Calculated properties

Formula	Space group	Method	Bulk modulus B0 [GPa]	expt.
GaHfCu₂	P6₃/mmc	DFT (r2SCAN)	148	-
In₅Co₂Zr₄	P2/m	r2SCAN+rVV10	104	-
RhCaBa₂	Immm	r2SCAN+rVV10	15	-
rhodonite (MnSiO₃)	-	r2SCAN+U	102	MnSiO3 (clinopyroxene P21/c): bulk modulus 102 GPa